Calculated properties

compound; case; functional; shortest Ti–N bond length [Å]; distance from Ti to its farthest bonded N neighbor [Å]; r(Ti_surf–C_ads) [Å]
clean TiN(100) slab; "surface Ti atom (bonded to 5 N, and to C of the adsorbate; 0.1 Å below the adsorbate-free surface's top heavy atom) beside intact adsorbed AlMe2Cl, adsorbate coverage of 0.86 per nm²"; r2SCAN+rVV10; 2.05; 2.21; 2.65